DFT results

We ran r2SCAN meta-GGA on cubic Cr2BeO4(111) [Fd-3m, cubic] (remark: may be polar) and found that its surface energy γ is 2.15 J/m^2.
We ran r2SCAN+rVV10 on NbCuSiSb [Cmcm] and found that its density ρ is 7.72 g/cc, its decomposition energy (negative if stable) is 50 meV atom⁻¹, its cohesive energy per atom is 4.98 eV per atom and its Fermi-level density of states is 0.20 per eV per atom.
We ran r2SCAN meta-GGA on orthorhombic SnGeSi2 [Cmcm, orthorhombic] and found that its net magnetization is 0.00 μB/atom.
When Be2PdBr6 [C2/m] is calculated with optB86b-vdW, the E_f is -0.77 eV per atom.
When InTiO [P4/nmm] is calculated with r2SCAN meta-GGA, the net magnetization is 0.00 μB/atom.
When ScIn3Se6 [P21/m] is calculated with r2SCAN+rVV10, the density ρ is 5.43 g/cc, the decomposition energy (negative if stable) is 32 meV atom⁻¹ and the cohesive energy per atom is 3.80 eV per atom.
We ran r2SCAN+U on tetragonal MnBaO2 [I-42d, tetragonal] and found that its average volume per atom is 16.8 Å^3/atom.
We ran HSE06 hybrid DFT on MgPo [F-43m] and found that its computed smallest valence-to-conduction band separation at the same k-point is 1.83 eV.
When monoclinic HfZn2O4 [Pc, monoclinic] is calculated with r2SCAN meta-GGA, the average volume per atom is 11.5 Å^3/atom.
We ran r2SCAN+rVV10 on monoclinic CoZn3Te5 [P21/c, monoclinic] and found that its net magnetization is 0.00 μB/atom.
We ran r2SCAN+rVV10 on tetragonal CuSrLiGeSe4 [I-4, tetragonal] and found that its average volume per atom is 23.5 Å^3/atom.
We ran HSE06 hybrid DFT on orthorhombic Zr2GeN4 [Pmma, orthorhombic] and found that its net magnetization is 0.00 μB/atom.
We ran PBEsol+DMFT at 600 K with a fixed double counting, paramagnetic on cubic GaV2Nb [Fm-3m, cubic] (double counting: fixed, bands: pbesol, kelvin: 600) and found that its PM-state E_gap (DMFT) is 0.0 eV, its effective mass enhancement from dynamical mean-field theory is 1.40, its coefficient of the T-linear electronic heat capacity per formula unit in DMFT is 8.5 mJ/(mol K²), its maximum persistent local magnetic moment along one axis in the paramagnetic state (DMFT) is 0.40 μ_B and its largest DMFT instantaneous local moment m_inst along the spin quantisation axis is 1.98 μ_B.
We ran r2SCAN meta-GGA on triclinic Cs3CdO5N [P-1, triclinic] and found that its density ρ is 4.53 g/cc and its cohesive energy per atom is 3.33 eV per atom.
We ran r2SCAN+rVV10 on orthorhombic Nb2TaMnS6 [C2221, orthorhombic] and found that its density ρ is 5.55 g/cc, its decomposition energy (negative if stable) is 33 meV atom⁻¹, its cohesive energy per atom is 5.67 eV per atom and its Fermi-level density of states is 0.35 per eV per atom.
When Pt2Al3Si [Cmc21] is calculated with r2SCAN meta-GGA, the E_f is -0.79 eV per atom.